| Formula | Space group | System | Theory | Remark | Isotropic part of the ¹¹⁵In hyperfine interaction [MHz] | b(¹¹⁵In) (A∥ = a + 2b) [MHz] |
|---|---|---|---|---|---|---|
| bixbyite In2O3 | Ia-3 | Mg on In's site next to N on O's site, charge +2, spin 1, on the In site with 6 O at a mean 2.19 Å, about C1 symmetry, nucleus: In with 5 O at 2.09 to 2.19 Å and 1 N at 2.55 Å, 2.55 Å from the atom with the most spin | HSE06 | the isotropic part lacks core polarization | -22.0 | 5.94 |
| InGaZnO4 | P2/m | interstitial F, Ga and Zn ordered in rows, charge +2, spin 3/2, about Cs symmetry, nucleus: In with 6 O at 2.14 to 2.25 Å, 7.38 Å from the atom with the most spin, mean of 2 alike | r2SCAN on HSE06 geometries | the isotropic part lacks core polarization | -5.34 | 0.08 |